- amorphous In-Ga-Zn oxide (In:Ga:Zn = 3:1:2), Zn atom (bonded to 4 O at 1.87 to 2.05 Å), defect-free, quenched sample 6: LAK on r2SCAN geometries (remark: such values missed their lab check; a learned potential made the glass) quadrupole coupling C_Q of ⁶⁷Zn -25.8 MHz
- In-Zn-O in the amorphous phase (In:Zn at. ratio 1:3), Zn atom (bonded to 4 O at 1.86 to 2.08 Å), defect-free quenched configuration #4: HSE06 on r2SCAN geometries (remark: such values missed their lab check; a learned potential made the glass) quadrupole coupling C_Q of ⁶⁷Zn -29.4 MHz
- amorphous InGaZnO4 (cooled at 270 K/ps), Zn atom (bonded to 3 O; to 4 O without the defect; 2.44 Å from the defect) at an O vacancy (charge +2; the missing O was bonded to 1 In, 1 Ga and 2 Zn; nearest metals In at 2.2 Å, Ga at 2.4 Å, Zn at 2.4 Å, Zn at 2.5 Å and In at 3.6 Å): LAK on r2SCAN geometries (remark: such values missed their lab check; a learned potential made the glass) quadrupole coupling C_Q of ⁶⁷Zn 53.3 MHz
- non-crystalline In–Ga–Zn oxide with [In]:[Ga]:[Zn] = 1:1:4, Zn atom (bonded to 4 O at 1.92 to 2.08 Å), defect-free quenched configuration #1: HSE06 on r2SCAN geometries (remark: such values missed their lab check; a learned potential made the glass) quadrupole coupling C_Q of ⁶⁷Zn 27.5 MHz
- non-crystalline In–Ga–Zn oxide with [In]:[Ga]:[Zn] = 5:1:3, Zn atom (bonded to 4 O at 1.93 to 2.01 Å), defect-free quenched configuration #4: LAK on r2SCAN geometries (remark: such values missed their lab check; a learned potential made the glass; the sign means little, as η is near 1) quadrupole coupling C_Q of ⁶⁷Zn 13.3 MHz
- non-crystalline In–Ga–Zn oxide with [In]:[Ga]:[Zn] = 1:1:2, Zn atom (bonded to 4 O at 1.93 to 2.09 Å), defect-free quenched configuration #2: LAK on r2SCAN geometries (remark: such values missed their lab check; a learned potential made the glass; the sign means little, as η is near 1) quadrupole coupling C_Q of ⁶⁷Zn -15.8 MHz
- In-Zn-O in the amorphous phase (In:Zn at. ratio 1:5), Zn atom (bonded to 4 O; 3.66 Å from the defect) at an O vacancy holding one H (charge +1; as H on metal; the missing O was bonded to 4 Zn; nearest metals Zn at 2.0 Å, Zn at 2.1 Å, Zn at 2.2 Å, Zn at 2.6 Å and Zn at 3.6 Å): LAK on r2SCAN geometries (remark: such values missed their lab check; a learned potential made the glass; includes a lasting rearrangement of the glass) quadrupole coupling C_Q of ⁶⁷Zn 24.3 MHz
- amorphous In-Ga-Zn oxide (In:Ga:Zn = 2:1:1), Zn atom (bonded to 4 O at 1.94 to 2.07 Å), defect-free, quenched sample 5: HSE06 on r2SCAN geometries (remark: such values missed their lab check; a learned potential made the glass) quadrupole coupling C_Q of ⁶⁷Zn 18.9 MHz
- In-Zn-O in the amorphous phase (In:Zn at. ratio 1:2), Zn atom (bonded to 4 O; 2.34 Å from the defect) at interstitial H (charge -1; as a hydroxyl; nearest metals Zn at 2.3 Å, Zn at 2.6 Å, Zn at 2.6 Å, Zn at 2.6 Å and Zn at 2.7 Å): LAK on r2SCAN geometries (remark: such values missed their lab check; a learned potential made the glass; it may ionize in a larger cell; metals trap two of the electrons, and in HSE06 such forms are almost never as stable as charge +1) quadrupole coupling C_Q of ⁶⁷Zn -18.9 MHz
- non-crystalline In–Ga–Zn oxide with [In]:[Ga]:[Zn] = 1:3:6, Zn atom (bonded to 5 O; 3.50 Å from the defect) at an O vacancy holding one H (charge -1; as H on metal; the missing O was bonded to 1 Ga and 2 Zn; nearest metals Ga at 1.5 Å, Zn at 1.7 Å, Zn at 1.8 Å, Zn at 2.7 Å and Ga at 3.3 Å): HSE06 on r2SCAN geometries (remark: such values missed their lab check; a learned potential made the glass; metals trap two of the electrons, and in HSE06 such forms are almost never as stable as charge +1; the sign means little, as η is near 1) quadrupole coupling C_Q of ⁶⁷Zn 13.8 MHz
- In-Zn-O in the amorphous phase (In:Zn at. ratio 1:1), Zn atom (bonded to 5 O at 1.93 to 2.24 Å), defect-free quenched configuration #3: HSE06 on r2SCAN geometries (remark: such values missed their lab check; a learned potential made the glass) quadrupole coupling C_Q of ⁶⁷Zn -16.1 MHz
- amorphous In-Ga-Zn oxide (In:Ga:Zn = 1:3:2), Zn atom (bonded to 4 O; 3.35 Å from the defect) at an O vacancy (charge +2; the missing O was bonded to 1 In and 2 Ga; nearest metals Ga at 2.2 Å, In at 2.6 Å, Ga at 3.0 Å, Zn at 3.4 Å and In at 3.5 Å): DFT (r2SCAN) (remark: such values missed their lab check; a learned potential made the glass; includes a lasting rearrangement of the glass) quadrupole coupling C_Q of ⁶⁷Zn 19.2 MHz, field-gradient asymmetry η 0.49
- Ga-Zn-O in the amorphous phase (Ga:Zn at. ratio 1:5), Zn atom (bonded to 4 O; 3.70 Å from the defect) at interstitial H (charge -1; as a hydroxyl; nearest metals Zn at 2.3 Å, Zn at 2.4 Å, Ga at 2.5 Å, Zn at 2.5 Å and Zn at 2.6 Å): DFT (r2SCAN) (remark: such values missed their lab check; a learned potential made the glass; it may ionize in a larger cell; metals trap two of the electrons, and in HSE06 such forms are almost never as stable as charge +1; includes a lasting rearrangement of the glass) quadrupole coupling C_Q of ⁶⁷Zn -28.6 MHz, field-gradient asymmetry η 0.34
- non-crystalline In–Ga–Zn oxide with [In]:[Ga]:[Zn] = 5:1:6, Zn atom (bonded to 4 O; 3.64 Å from the defect) at an O vacancy holding one H (charge +1; as H on metal; the missing O was bonded to 1 In, 1 Ga and 1 Zn; nearest metals Ga at 1.8 Å, Zn at 2.0 Å, In at 2.5 Å, Zn at 3.3 Å and In at 3.8 Å): DFT (r2SCAN) (remark: such values missed their lab check; a learned potential made the glass; the sign means little, as η is near 1) quadrupole coupling C_Q of ⁶⁷Zn 21.1 MHz, field-gradient asymmetry η 0.97
- amorphous In-Ga-Zn oxide (In:Ga:Zn = 4:2:3), Zn atom (neighbours O at 1.91, 2.02, 2.14 and 2.22 Å; H at 1.76 Å; nearest metal Zn at 2.72 Å; 1.76 Å from the defect) at interstitial H (charge -1; as H on metal; nearest metals Zn at 1.8 Å, In at 1.9 Å, Zn at 3.0 Å, Zn at 3.1 Å and In at 3.2 Å): DFT (r2SCAN) (remark: such values missed their lab check; a learned potential made the glass; usually not the lowest form at this charge) quadrupole coupling C_Q of ⁶⁷Zn -22.7 MHz, field-gradient asymmetry η 0.62